DFT results

compound, symmetry, case, theory, remark, result
alpha-Al2O3, -, "P_Al, in its lowest form at each charge", DD-r2SCAN, not checked against measurements, E(0/−) - E_VBM 7.30 eV; linear pressure coefficient of ε(0/-1) − E_VBM 18 meV/GPa; rate of change with pressure of EC − ET for the (0/-1) level 32 meV/GPa
4H-SiC, #186, "B_C, on the quasi-cubic site of C, net spin 2 μB at charge +1 and 1 μB at charge 0", r2SCAN, one charge would lose its carrier to a band; this method missed its lab check, E(+/0) - E_VBM -0.09 eV; E_CBM - E(+/0) 2.70 eV
cubic Al1 As4 In3, #215, "Mg_i, an ordered alloy", DD-RSH-CAM + a hydrogenic model with r2SCAN's band mass, "a lower state may be missing; spin-orbit coupling matters here, and is left out; this method missed its lab check", E(2+/+) - E_VBM 1.13 eV; E_CBM - E(2+/+) 0.02 eV; E(+/0) - E_VBM 1.15 eV; E_CBM - E(+/0) 0.00 eV
alpha-quartz GeO2, #152, Cr_Ge, G0W0 from r2SCAN + r2SCAN relaxation energies, less sure for a partly filled d or f shell; the host's gap may be too narrow; not converged with the cell's size; not checked against measurements, E(2+/+) - E_VBM 1.69 eV
diamond-cubic Ge, #227, Ta_i, DD-RSH-CAM, "an unsure finite-size correction; a lower state may be missing; spin-orbit coupling matters here, and is left out; less sure for a partly filled d or f shell; a charge may not be stable; this method missed its lab check", E(2+/+) - E_VBM 0.12 eV; E_CBM - E(2+/+) 0.59 eV
Nb replacing one W atom in an isolated Janus WSSe monolayer of 2H type, -, -, HSE06, depends on the cell's size; such values missed their lab check, E(+/0) - E_VBM -0.22 eV; E_CBM - E(+/0) 2.46 eV; vacuum-referenced (+1/0) charge transition level -6.04 eV
CuAu-ordered GaAlAs2, #115, "Be_Al, an ordered alloy", DD-RSH-CAM + a hydrogenic model with r2SCAN's band mass, this method missed its lab check, E(0/−) - E_VBM 0.04 eV; E_CBM - E(0/−) 1.99 eV
zincite (ZnO), -, Ar_i, DD-RSH-CAM, a lower state may be missing; the carriers may be the host's own; the host's gap may be too wide; this method missed its lab check, E(+/0) - E_VBM 1.73 eV; E_CBM - E(+/0) 2.21 eV